Simulation summary

[r2SCAN+SOC] Hf4AlP (space group I422), Zr substituting for Hf, 1 in 16 (remark: doubtful: it includes the strain energy of another functional's geometry): substitution energy = -0.08 eV
[r²SCAN] Cd2ZnSSe2 (space group No. 6), Te-for-Se substitution (Te(Se)) (site 3 of 4), 1 in 8: substitution energy = 0.65 eV
[LDA] Nb-Rh compound Nb4Rh (space group No. 166), (10-11) slab, 11.4 Å film: work function = 3.96 eV
[vdW-DF2] Cs4CrSe4 (cesium chromium selenide) (space group No. 121): net magnetic moment = 0.22 μB/atom
[r2SCAN0] BaScAuTe3 (barium scandium gold telluride) (space group No. 63): calculated band gap = 1.76 eV
[GGA-PBEsol] L12 Pt3In (space group Pm-3m), Ga substituting for Pt, 1 in 24: substitution energy = -0.91 eV
[LDA] ZrCu2Ga (space group P63/mmc), (10-10) surface, 3.6 Å film: density of states within about 0.2 eV of the Fermi level = 0.939 states/eV per atom
[HSE] TaNb4Ga3 (space group C2/c), neutral Nb vacancy, 32-atom cell, from the pure elements (remark: doubtful: it includes the strain energy of another functional's geometry): formation energy = 3.28 eV
[rMS-RPBEl] Rh2CoSe6 (rhodium cobalt selenide), film with its surfaces parallel to the (100) planes, about 9 Å thick (on the ordered crystal's own axes): work function = 4.80 eV
[LDA] NaYCoWO6 (space group No. 4), neutral Y vacancy (V(Y)), 40-atom cell: net spin moment of the cell = 14.98 μB, largest spin moment on one atom = 2.814 μB
[OFR2] Ta2Nb3Ge (space group Cmmm) (remark: doubtful: it includes the strain energy of another functional's geometry): formation energy = -0.15 eV/atom
[vdW-DF-cx] NbWPd2Si2 (niobium tungsten palladium silicide) (space group No. 11), (0 1 0) slab, 5.5 Å film: density of states within about 0.2 eV of the Fermi level = 0.770 states/eV per atom
[r2SCAN-L] KBaCoH6 (space group F-43m), neutral K vacancy, 36-atom cell: net spin moment of the cell = 1 μB, largest spin moment on one atom = 0.274 μB
[HSE] In5GaP6 (indium gallium phosphide) (space group No. 5): volume = 24.7 Å³/atom
[LDA] PtPdSi2 (platinum palladium silicide) (space group No. 11), (0 1 0) slab, 7.1 Å film (remark: doubtful: it includes the strain energy of another functional's geometry): surface energy = 1.73 J/m2
[PET-OMat-S (machine-learned potential)] Co-Pd compound CoPd5 (space group No. 65), (1 0 0) slab, 3.8 Å film: surface energy = 1.53 J/m2
[HSE] Al2Si2O7 (space group C2/m), (010) surface, 8.1 Å film: ionization energy = 8.75 eV
[rev-vdW-DF2] TaSnSe2 (tantalum tin selenide) (space group No. 194), (11-20) slab, 6.8 Å film: work function = 4.47 eV
[GGA-PBEsol] Al4P2AsSb (space group No. 156): hole mass (harmonic mean over directions) = 0.278 m_e, shear modulus (Hill average) = 37.10 GPa, Young's modulus (Hill average) = 95.00 GPa, elastic constant C11 = 126.7 GPa, elastic constant C12 = 48.91 GPa
[GGA-PBEsol] CsSiTe3 (space group No. 9), neutral Te vacancy (V(Te)) (site 4 of 6), 40-atom cell, from the pure elements: formation energy = 1.28 eV
[r²SCAN] HfZr6N7 (hafnium zirconium nitride) (space group No. 12), neutral antisite Hf on the Zr sublattice (Hf(Zr)) (site 3 of 3), 28-atom cell: density of states within about 0.4 eV of the Fermi level = 0.305 states/eV per atom
[HSE] Al21Si2P10As9 (space group No. 1), middle pair: calculated widest gap near the Fermi level = 1.558 eV, calculated gap between filled and empty levels = 0.000 eV
[LDA] BaIn2S2Se2 (space group Cccm), As substituting for S, 1 in 8 (remark: doubtful: it includes the strain energy of another functional's geometry): substitution energy = 2.49 eV
[N12] CaZnP (calcium zinc phosphide) (space group No. 12): lowest optical phonon at the zone centre (negative if imaginary) = 127.7 cm⁻¹